We ran r²SCAN on tetragonal zirconium nitride (Zr8N5) (space group P-4m2) and found that its rigidity modulus is 86 GPa and its Young's modulus E is 224 GPa.
We ran r2SCAN+U on LiTaO2 (space group P63/mmc) and found that its rigidity modulus is 118 GPa and its Young's modulus E is 290 GPa.